First-principles data

1. La₃Ge₅ (space group P-62c): DFT (r2SCAN) Ge–Ge nearest-neighbor distance 2.53 angstrom, shortest La–Ge distance 3.16 angstrom
2. Ag₃CrI₂F₆ (space group C2/m): r2SCAN+U shortest Cr–F distance 1.86 angstrom, shortest Ag–F distance 2.36 angstrom, shortest Ag–I distance 2.69 angstrom